Compound & Symmetry & Functional & Bulk modulus [GPa] \\
\hline
CuAl2VN4 & Pmn21 & DFT-r2SCAN & 195 \\